Relaxed structures from a DFT study of vanadium (V, which isn't a vacancy) on B's site in BN (F-43m)

They can include metastable forms, forms that only their symmetry keeps from distorting, and reference structures, such as a clean host or a free molecule. Many lattices were held, and may come from another functional. Learned potentials proposed many of the starting structures, and made any amorphous part.

A supercell with the defect (107 B, 108 N and 1 V atoms, net moment 2 μB), relaxed in HSE06:
216
Lattice="0 10.8294 0 -10.8294 0 0 0 0 10.8294" pbc="T T T"
B -7.216 0 0
B -3.614 0 0
V 0.001 0 -0.001
B -8.981 1.848 0.025
B -5.415 1.808 0
B -7.204 3.625 0.003
B 0 3.614 0
B -9.022 5.415 0
B -5.415 5.415 0
B -1.808 5.415 0
B -3.625 7.204 0.003
B 0 7.215 0
B -5.415 9.022 0
B -1.848 8.981 0.025
N -6.314 0.905 0.905
N -2.712 0.901 0.901
N -8.086 2.743 0.908
N -4.515 2.711 0.904
N -0.901 2.712 0.901
N -9.925 4.515 0.905
N -6.31 4.52 0.904
N -2.711 4.515 0.904
N -8.119 6.314 0.904
N -4.52 6.309 0.904
N -0.905 6.314 0.905
N -9.929 8.117 0.901
N -6.315 8.118 0.904
N -2.743 8.086 0.908
N -8.118 9.929 0.901
N -4.515 9.925 0.905
N -9.775 1.055 1.055
N -1.054 9.775 1.054
B -8.981 0.025 1.849
B -5.415 0 1.808
B -10.805 1.848 1.848
B -7.203 1.815 1.815
B -3.613 1.806 1.806
B -9.015 3.626 1.815
B -5.412 3.614 1.808
B -1.806 3.612 1.806
B -7.216 5.417 1.808
B -3.614 5.412 1.808
B 0 5.415 1.808
B -9.023 7.217 1.806
B -5.417 7.216 1.808
B -1.815 7.203 1.815
B -7.217 9.023 1.806
B -3.626 9.015 1.815
B -0.025 8.981 1.848
B -1.848 10.805 1.848
N -8.086 0.908 2.743
N -4.515 0.904 2.711
N -0.901 0.901 2.712
N -9.921 2.743 2.743
N -6.31 2.714 2.714
N -2.708 2.708 2.708
N -8.116 4.52 2.714
N -4.512 4.512 2.71
N -0.904 4.515 2.711
N -9.926 6.314 2.711
N -6.317 6.317 2.71
N -2.714 6.31 2.714
N -8.122 8.122 2.708
N -4.52 8.116 2.714
N -0.908 8.086 2.743
N -9.929 9.929 2.712
N -6.315 9.926 2.711
N -2.743 9.921 2.743
B -7.204 0.003 3.625
B 0 0 3.614
B -9.015 1.815 3.626
B -5.412 1.808 3.614
B -1.806 1.806 3.613
B -10.827 3.625 3.625
B -7.215 3.614 3.614
B -3.61 3.61 3.61
B -9.022 5.417 3.614
B -5.415 5.415 3.611
B -1.808 5.412 3.614
B -7.219 7.219 3.61
B -3.614 7.215 3.614
B -0.003 7.204 3.625
B -9.023 9.023 3.613
B -5.417 9.022 3.614
B -1.815 9.015 3.626
B -3.625 10.827 3.625
N -9.925 0.905 4.515
N -6.31 0.904 4.52
N -2.711 0.904 4.515
N -8.116 2.714 4.52
N -4.512 2.71 4.512
N -0.904 2.711 4.515
N -9.925 4.52 4.52
N -6.316 4.514 4.514
N -2.71 4.512 4.512
N -8.12 6.317 4.512
N -4.514 6.315 4.514
N -0.904 6.309 4.52
N -9.926 8.118 4.515
N -6.317 8.12 4.512
N -2.714 8.116 4.52
N -8.119 9.926 4.515
N -4.52 9.925 4.52
N -0.905 9.925 4.515
B -9.022 0 5.415
B -5.415 0 5.415
B -1.808 0 5.415
B -7.216 1.808 5.417
B -3.614 1.808 5.412
B 0 1.808 5.415
B -9.022 3.614 5.417
B -5.415 3.611 5.415
B -1.808 3.614 5.412
B -7.218 5.415 5.415
B -3.611 5.415 5.415
B 0 5.415 5.415
B -9.022 7.216 5.412
B -5.415 7.218 5.415
B -1.808 7.216 5.417
B -7.216 9.022 5.412
B -3.614 9.022 5.417
B 0 9.022 5.415
N -8.119 0.904 6.315
N -4.52 0.904 6.31
N -0.905 0.905 6.314
N -9.926 2.711 6.315
N -6.317 2.71 6.317
N -2.714 2.714 6.31
N -8.12 4.512 6.317
N -4.514 4.514 6.315
N -0.904 4.52 6.31
N -9.925 6.309 6.31
N -6.316 6.315 6.315
N -2.71 6.317 6.317
N -8.116 8.116 6.31
N -4.512 8.12 6.317
N -0.904 8.118 6.315
N -9.925 9.925 6.314
N -6.31 9.925 6.31
N -2.711 9.926 6.315
B -3.625 0.003 7.204
B 0 0 7.216
B -9.023 1.806 7.217
B -5.417 1.808 7.216
B -1.815 1.815 7.203
B -7.219 3.61 7.219
B -3.614 3.614 7.215
B -0.003 3.625 7.204
B -9.022 5.412 7.216
B -5.415 5.415 7.218
B -1.808 5.417 7.216
B -10.827 7.204 7.204
B -7.215 7.215 7.215
B -3.61 7.219 7.219
B -9.015 9.015 7.203
B -5.412 9.022 7.216
B -1.806 9.023 7.217
B -7.204 10.827 7.204
N -9.929 0.901 8.118
N -6.315 0.904 8.119
N -2.743 0.908 8.086
N -8.122 2.708 8.122
N -4.52 2.714 8.116
N -0.908 2.743 8.086
N -9.926 4.515 8.119
N -6.317 4.512 8.12
N -2.714 4.52 8.116
N -8.116 6.31 8.116
N -4.512 6.317 8.12
N -0.904 6.314 8.119
N -9.921 8.086 8.086
N -6.31 8.116 8.116
N -2.708 8.122 8.122
N -8.086 9.921 8.086
N -4.515 9.926 8.119
N -0.901 9.929 8.118
B -5.415 0 9.022
B -1.848 0.025 8.981
B -7.217 1.806 9.023
B -3.626 1.815 9.015
B -0.025 1.848 8.981
B -9.023 3.612 9.023
B -5.417 3.613 9.022
B -1.815 3.626 9.015
B -7.216 5.412 9.022
B -3.614 5.417 9.022
B 0 5.415 9.022
B -9.015 7.203 9.015
B -5.412 7.216 9.022
B -1.806 7.217 9.023
B -10.804 8.981 8.981
B -7.203 9.015 9.015
B -3.613 9.023 9.023
B -8.981 10.804 8.981
N -1.055 1.055 9.775
N -9.774 9.774 9.774
N -8.118 0.901 9.929
N -4.515 0.905 9.925
N -9.929 2.712 9.929
N -6.315 2.711 9.926
N -2.743 2.743 9.921
N -8.119 4.515 9.926
N -4.52 4.52 9.925
N -0.905 4.515 9.925
N -9.925 6.314 9.925
N -6.31 6.309 9.925
N -2.711 6.314 9.926
N -8.086 8.086 9.921
N -4.515 8.118 9.926
N -0.901 8.117 9.929
N -6.314 9.925 9.925
N -2.712 9.929 9.929
B -1.848 1.848 10.805
B -3.625 3.625 10.827
B -7.204 7.204 10.827
B -8.981 8.981 10.805
